Computed values

- MgCoGa2, (010) film, about 7 Å thick (on the ordered crystal's own axes), with Sn for the outermost Ga: HSE12s computed band gap 0.00 eV
- orthorhombic PdNiTe (010) (space group Pnma, no. 62), 5.6 Å film: r2SCAN+rVV10 work function 4.70 eV
- monoclinic BaAs2 (space group Pc, no. 7), Pb_As defect (site 4 of 6), 1 in 24: DFT-r2SCAN net spin moment of the cell 1 μB, largest spin moment on one atom 0.171 μB
- Sc3Ru2Cu (space group P4/mmm): vdW-DF-C09 density of states within about 0.2 eV of the Fermi level 0.603 states/eV per atom
- monoclinic Zr2PdGe2 (space group C2/m, no. 12): DFT-r2SCAN density of states within about 0.4 eV of the Fermi level 0.454 states/eV per atom
- monoclinic ordered Sn0.1875Ge0.8125 (space group Cm, no. 8): DFT-HSE06 computed gap between filled and empty levels 0.019 eV
- AuCu5 (space group P-62m), (10-10) surface, 11.7 Å film: r2SCAN+SOC work function 4.39 eV
- tetragonal Hf3Si2 (100) (space group P4/mbm, no. 127), 14.0 Å film: DFT-PBEsol computed band gap 0.00 eV
- cubic ScPtAgIn (110) (space group F-43m, no. 216), 11.6 Å film: r2SCAN+SOC (remark: doubtful: it includes the strain energy of another functional's geometry) surface energy 1.16 J/m²
- LiAl2In3S4Se4 (space group P-4): DFT-PBEsol formation energy -0.77 eV per atom
- 4Hb-tantalum diselenide (space group P6_3/mmc, no. 194), S_Se defect (site 2 of 2), 1 in 32: rVV10 (remark: doubtful: the cell isn't fully relaxed) substitution energy -0.71 eV
- tetragonal Cs2CdTiO4 (space group I-4, no. 82): DFT-HSE06 onset of strong absorption (10 per μm) 5.773 eV, reflectance at 589 nm 7.995 %, refractive index at 589 nm 1.788, extinction coefficient at 589 nm 0.000, refractive index at 193 nm 2.389, extinction coefficient at 193 nm 0.322